Computed values

## bare (111) slab of bixbyite-phase In2O3, surface In atom (bonded to 5 O, and to Cl of the adsorbate; 0.9 Å below the adsorbate-free surface's top heavy atom; one of 2 alike) beside reacted MoO2Cl2 (split into ClMoO2 (on In and O) and Cl (on In)), 0.56 nm⁻² coverage
r2SCAN on r2SCAN+rVV10 geometries results
remark: other products may be lower
Bader atomic charge q(In) in the electronic ground state: 1.89 e
net Bader charge of the core-ionized indium atom, core-hole charge included: 2.32 e
spread of the In 3d5/2 initial-state shifts across like atoms (highest minus lowest): 0.24 eV

## amorphous SiO2 with 4.1 OH per nm², In atom (bonded to 3 C, and to O of the surface) of intact adsorbed InMe3, coverage 0.69 per nm²
r2SCAN on r2SCAN+rVV10 geometries results
remark: one small patch, and a learned potential made the glass; the surface is metastable, as it has a lower form
Bader atomic charge q(In) in the electronic ground state: 1.27 e
net Bader charge of the core-ionized indium atom, core-hole charge included: 1.64 e
increase in the adsorbate's Bader electron population with the core hole (an overestimate of the charge transfer): 0.10

## bare amorphous InGaZnO4, surface In atom (bonded to 3 O, and to F of the adsorbate; 0.7 Å below the adsorbate-free surface's top heavy atom) beside reacted NF3 (split into NO (with O from the slab, on O), F (on In and Zn) and 2 × F (on Ga)), coverage 0.86 per nm²
r2SCAN on r2SCAN+rVV10 geometries results
remark: one small patch, and a learned potential made the glass; other products may be lower
Bader atomic charge q(In) in the electronic ground state: 1.88 e
net Bader charge of the core-ionized indium atom, core-hole charge included: 2.30 e

## a-SiOC with 9% C and no H, with a single In interstitial, charge state q = +1, lowest-energy site per supercell, averaged over supercells
r²SCAN results
remark: the glass is a bond-switching model
net atomic charge of In from Bader analysis: 0.92 e
total magnetic moment: 0 μ_B

## lone indium atom on a free-standing one-layer 1T-ZrS2 membrane with two S vacancies, one in each face and as near each other as possible, where the atom settles on the sheet
r2SCAN+rVV10 results
net atomic charge of In from Bader analysis: 0.38 e
shortest In–S interatomic distance: 2.93 Å
shortest In–Zr interatomic distance: 3.40 Å

## (110) surface of molybdenum with a 2×1 superstructure of oxygen in threefold hollows at half-monolayer coverage, In atom (bonded to 3 C, and to O of the surface) of intact adsorbed InMe3, 0.89 nm⁻² coverage
r2SCAN on r2SCAN+rVV10 geometries results
remark: at best metastable, as a reacted form is lower
Bader atomic charge q(In) in the electronic ground state: 1.27 e
net Bader charge of the core-ionized indium atom, core-hole charge included: 1.61 e
increase in the adsorbate's Bader electron population with the core hole (an overestimate of the charge transfer): 0.33

## zincblende InP in F-43m, cubic, v_{P} center, defect charge of -1
r²SCAN results
remark: the vacancy's electrons may be shared out unevenly
average partial charge from Bader analysis of 4 indium atoms 2.2 Å away from the defect center: 0.58 e
average partial charge from Bader analysis of 4 phosphorus atoms 3.8 Å away from the defect center: -0.82 e
average partial charge from Bader analysis of 8 phosphorus atoms 4.2 Å away from the defect center: -0.83 e
Q_In (Bader, single atom at r = 5.0 Å from the defect centre): 0.81 e

## β-Si3N4(0001) surface with 6.0 NH2 and 6.0 NH groups per nm², In atom (in CH5InN; bonded to N and C, and to 3 N of the surface) of the adsorbed product of the step N-InMe2* + NH3 → N-InMe(NH2)* + CH4 (earlier: InMe3 binds at N-H and loses Me as CH4), 0.67 nm⁻² coverage
r2SCAN on r2SCAN+rVV10 geometries results
remark: the product may have lower forms
Bader atomic charge q(In) in the electronic ground state: 1.57 e
net Bader charge of the core-ionized indium atom, core-hole charge included: 1.95 e
increase in the adsorbate's Bader electron population with the core hole (an overestimate of the charge transfer): 0.35

## clean Si(100)-p(2×2) surface with asymmetric dimers, In atom (bonded to Cl, and to 2 Si of the surface) of intact adsorbed InCl3, 0.85 nm⁻² coverage
r2SCAN on r2SCAN+rVV10 geometries results
remark: partly dissociated, with a bond stretched by over 18%; at best metastable, as a reacted form is lower
Bader atomic charge q(In) in the electronic ground state: 1.02 e
net Bader charge of the core-ionized indium atom, core-hole charge included: 1.11 e
increase in the adsorbate's Bader electron population with the core hole (an overestimate of the charge transfer): 0.73

## CuAu-I ordered In0.5Ga0.5As, Sb_{Ga} center, In and Ga in alternate (001) planes (the real alloy is mostly random), charge +2, atom: In with 4 As at 2.61 to 2.67 Å, 4.2 Å from the defect
r²SCAN results
ground-state q_Bader(In): 0.71 e
change in In Bader charge relative to the perfect crystal: 0.00 e

## gaseous (3-dimethylaminopropyl)dimethylindium (InMe2(dmp)), In atom (bonded to 3 C and N), isolated gas-phase molecule
r2SCAN on r2SCAN+rVV10 geometries results
Bader atomic charge q(In) in the electronic ground state: 1.22 e
net Bader charge of the core-ionized indium atom, core-hole charge included: 1.56 e

## single In atom on freestanding 1H-MoTe2 monolayer with one Te vacancy in the top Te layer, adsorbed from above
r2SCAN+rVV10 results
net atomic charge of In from Bader analysis: 0.29 e
Hirshfeld moment on In: 0.71 μ_B
total magnetic moment: 3 μ_B
shortest In–Mo interatomic distance: 2.94 Å